Computed values

| formula | space group | case | theory | calculated smallest direct gap [eV] |
|---|---|---|---|---|
| Al₅As₃Sb₂ | R3m | - | HISS | 1.687 |
| Pb₃SnO₆ | R3̄ | - | hybrid DFT (HSE06) | 2.451 |
| PbZrO₃ | P2₁/m | at 12 GPa | DD-RSH-CAM | 4.444 |
| Ga₅AlSb₆ | R3 | - | hybrid DFT (HSE06) | 0.757 |
| XeF₂ | I4/mmm | at 2 GPa | rVV10 | 2.032 |
| CsCu₂BiCl₆ | R3̄ | at 1.5 GPa | DD-RSH-CAM | 5.710 |
| SnSSe | P6₃mc | - | SG4 | 1.046 |
| wurtzite SiGe | P6₃mc | at 2 GPa | AM05 | 0.506 |